{"formula": "a-In–Ga–Zn–O with cation ratio In:Ga:Zn = 3:1:2", "case": "In atom (with a share of the trapped electrons; neighbours O at 2.13, 2.17 and 2.30 Å; nearest metal Ga at 2.59 Å; 5.25 Å from the defect) at an O vacancy holding one H (charge -1; as H on metal; the missing O was bonded to 2 In and 1 Ga; nearest metals In at 2.0 Å, In at 2.3 Å, Ga at 2.4 Å, Ga at 3.0 Å and Zn at 3.5 Å)", "xc": "LAK ΔSCF on r²SCAN geometries", "remark": "not checked against measurements; a learned potential made the glass; metals trap two of the electrons, and in HSE06 such forms are almost never as stable as charge +1; without the cell's charged background, about 0.2 eV higher per unit of positive charge", "XPS chemical shift ΔE_b of the In 3d level relative to its mean in the defect-free film [eV]": -0.07}
{"formula": "bare Cu(111)", "case": "reaction Mo(MeCp)(CO)2(NO) → Mo(MeCp)(CO)(NO)* + CO* (Mo(MeCp)(CO)2(NO) = dicarbonyl(methylcyclopentadienyl)(nitrosyl)molybdenum), 0.88 nm² cell", "xc": "r²SCAN+rVV10", "remark": "this method missed its lab check on barriers; a lower path may exist; the saddle may be that of another motion", "E_a from the adsorbed state [eV]": 0.70, "transition-state energy relative to the separated reactants [eV]": -0.58}